Simulation summary

According to DFT (PBEsol), tetragonal barium copper gallium sulfide BaCu2GaS4 (space group I-42m) has a mean atomic volume of 21 A^3/atom.